First-principles data

Crystal	Space group	System	Method	Theoretical VBM–CBM gap [eV]
monoclinic SnSiO4	C2/m	-	HSE06	4.07
orthorhombic BaPbZr2O6	Pmm2	-	HSE06@PBE	4.82
tetragonal In2PAs	P-4m2	-	GW (G₀W₀@PBE)	0.58
Ga5YN6	P3m1	-	LDA	1.59
tetragonal Pb2AlTaO6	P4/mmm	-	r²SCAN	1.86
trigonal SrAlGeH	P3m1	-	r²SCAN	1.02
rhombohedral ScInO3	R3c	-	GW (G₀W₀@PBE)	4.22
stannite Cu2HgSiTe4	I-42m	-	r²SCAN+D3(BJ)	0.32
L11 NiCu	-	-	vdW-DF-cx	0.00
monoclinic InGa2N3	Cm	-	HSE06@PBE	1.65
cubic IrIn6Si2O8	Fm-3m	-1.2% biaxial strain in the (001) plane	revTPSS	0.00
Ca2ZrSnO6	P4/mmm	on the lattice of Pb2ZrSnO6	r²SCAN	2.79